Computed values

compound & symmetry & method & remark & E$_{mix}$ (ref. In$_2$Ga$_2$SeTe$_3$ and In$_2$Ga$_2$STe$_3$, both R3m) [meV/atom] \\
\hline
monoclinic ordered In0.5Ga0.5Se0.125S0.125Te0.75 & Pm & r²SCAN & doubtful: it includes the strain energy of another functional's geometry & 0.608 \\